Computed values

- TbTaO4 in C2/c: r2SCAN meta-GGA bulk modulus 166 GPa
- Ti3ZnN in Pm-3m: r2SCAN meta-GGA bulk modulus 174 GPa